| formula | symmetry | case | functional | remark | result |
|---|---|---|---|---|---|
| wurtzite ZnO with In on 8.33% of the cation sites and compensating vacancies on 4.17% of the cation sites | - | stress-free, one quasi-random Zn42In4O48 cell | PBEsol | not checked against measurements; the gap is narrow, which makes responses unsure | static dielectric constant perpendicular to c at fixed strain 10.30; static k value along c at fixed strain 14.27 |
| bare W(110) plus 14.2 O/nm² | - | one impact of a neutral 15 eV Ar atom, incident along the normal, aimed at a point 0.1 Å from the middle of the widest gap between the top atoms, on a line that passes 1.47 Å from O 1.2 Å above the top and 1.59 Å from O 1.2 Å above the top, slab at 0 K, at the moment of the greatest force on the projectile | r²SCAN molecular dynamics | one trajectory, not a mean | net force on the projectile 14.3 eV/Å; projectile–O nearest-neighbor distance 2.05 Å; projectile depth below the topmost host atom (negative if above) -1.64 Å; E_kin of the projectile 0.43 eV |
| clean Cu(100) | - | surface Cu atom (bonded to 8 Cu, and to 2 C of the adsorbate; 0.2 Å above the adsorbate-free surface's top heavy atom) beside intact adsorbed C2H4, 0.99 nm⁻² coverage | r²SCAN ΔSCF on r²SCAN+rVV10 geometries | - | BE(Cu 2p3/2) relative to the Fermi edge with single-line experimental calibration 932.89 eV; copper 2p3/2 core-electron binding energy shift (ΔCEBE) from the same level in the substrate 0.08 eV; initial-state part of BE(Cu 2p3/2) − BE(substrate Cu 2p3/2) 0.06 eV; relaxation contribution to the Cu 2p3/2 chemical shift with respect to the substrate peak 0.02 eV |
| HfS2 bilayer with antiparallel layers shifting laterally from AbC AcB to AbC BaC stacking order | - | compressive normal stress of 4 GPa across the layers, letters run bottom to top, capital letters denote anions | optB86b-vdW | not checked against measurements | peak interlayer shear stress τ_max 701 MPa |
| amorphous Ga-Zn-O with Ga:Zn = 1:1 | - | O atom (bonded to 2 Ga and 1 Zn; 2.75 Å from the defect) at interstitial H (charge +1; as a hydroxyl; nearest metals Zn at 2.2 Å, Ga at 2.3 Å, Zn at 2.4 Å, Zn at 2.6 Å and Ga at 2.6 Å) | r2SCAN | such values missed their lab check; a learned potential made the glass | ¹⁷O quadrupole coupling C_Q (eQV_zz/h) 5.05 MHz; EFG asymmetry parameter η 0.66 |
| β-Si3N4 | P63/m | complex of a vacant N site and Al at the Si position, charge -1, Cs symmetry, local vibrational mode: the highest of 2, mostly of atoms other than the defect's Al, in a phonon gap | PBEsol at r²SCAN's lattice | its lab check passed, but had no case like this | wave number within the harmonic approximation 821 cm-1 |
| a 6-atom W cluster on bare IrO2(110) | - | lowest form found, unreacted with the surface | r²SCAN+rVV10 | this method missed its lab check; may include a change of the surface itself; a larger cell may hold a lower, longer shape; rests on an intact structure that is metastable against reacting with the surface; the thin slab distorts | island binding energy per atom with respect to well-separated adatoms (> 0 if bound) 0.28 eV; reaction energy for cluster(N) → cluster(N−1) + isolated adatom, all adsorbed -0.16 eV; formation energy per metal atom (reference: bulk metal) 1.20 eV; energy released per atom on forming the adsorbed cluster from free gas-phase atoms (positive if exothermic) 7.16 eV; E_frag (4 + 2 atoms, fragments adsorbed) -0.35 eV; E_frag (3 + 3 atoms, fragments adsorbed) 0.06 eV |
| α-cristobalite SiO2(101) surface with a single-silanol density of 4.9 nm⁻² | - | reaction O-Si(OEt)3* + H2O + H2O → O-Si(OH)(OEt)2* + EtOH + H2O (co-reactant's ligand exchange; following O-H* + Si(OEt)4 → O-Si(OEt)3* + EtOH; the grafted Si is bonded to one O of the surface), in-plane supercell area 1.63 nm² | transition-state theory on RPBE//r²SCAN+rVV10 | r2SCAN+rVV10 missed its lab check on barriers; a lower path may exist | log10 k (s⁻¹) for barrier crossing from the adsorbed state, 100 °C -11.8; log10 k (s⁻¹) for barrier crossing from the adsorbed state, 200 °C -6.9; log10 k (s⁻¹) for barrier crossing from the adsorbed state, 300 °C -3.8; log10 k (s⁻¹) for barrier crossing from the adsorbed state, 400 °C -1.5 |